## O4TiW (space group P-421m, no. 113)
DFT-PBEsol results
length of lattice vector a: 4.763 Å
length of lattice vector c: 5.727 Å
calculated density: 7.560 g cm⁻³
nearest-neighbor distance averaged over all atoms: 1.962 Å
shortest O–neighbor distance in the first coordination shell: 1.960 Å
longest O bond length in the first coordination shell: 2.086 Å

## CoNa6O8Si2 (space group P-1, no. 2)
PBE+U results
length of lattice vector a: 5.744 Å
lattice constant b: 6.016 Å
length of lattice vector c: 7.112 Å

## Ge2O6Sn (space group C222, no. 21)
DFT-PBE results
length of lattice vector a: 5.533 Å
lattice constant b: 9.891 Å
length of lattice vector c: 6.177 Å
calculated density: 3.536 g cm⁻³
nearest-neighbor distance averaged over all atoms: 1.773 Å

## CCrSiTi (space group R3m, no. 160)
DFT-PBEsol results
length of lattice vector a: 2.926 Å
length of lattice vector c: 18.74 Å
calculated density: 5.017 g cm⁻³
nearest-neighbor distance averaged over all atoms: 2.133 Å

## MoSe2Te2W (space group P3m1, no. 156), -0.5% biaxial strain in the (0001) plane
PBE+D3(BJ) results
length of lattice vector a: 3.364 Å
length of lattice vector c: 13.20 Å
calculated density: 8.890 g cm⁻³
nearest-neighbor distance averaged over all atoms: 2.594 Å
shortest Mo–neighbor distance in the first coordination shell: 2.532 Å
longest Mo bond length in the first coordination shell: 2.703 Å

## ZnCdTe2 (space group P-4m2), at 3 GPa
DFT-r2SCAN results
length of lattice vector a: 4.370 Å
length of lattice vector c: 6.276 Å
calculated density: 5.998 g cm⁻³
nearest-neighbor distance averaged over all atoms: 2.654 Å
shortest Cd–neighbor distance in the first coordination shell: 2.769 Å
longest Cd bond length in the first coordination shell: 2.769 Å

## Mn2P2S3Se3 (space group R3, no. 146), +2% biaxial strain in the (0001) plane
rev-vdW-DF2 results
length of lattice vector a: 6.299 Å
length of lattice vector c: 19.19 Å
calculated density: 3.815 g cm⁻³
nearest-neighbor distance averaged over all atoms: 2.237 Å
shortest P–neighbor distance in the first coordination shell: 2.066 Å
longest P bond length in the first coordination shell: 2.227 Å

## Fe3Mg8Sn (space group P63cm, no. 185)
DFT-PBE results
length of lattice vector a: 7.905 Å
length of lattice vector c: 8.647 Å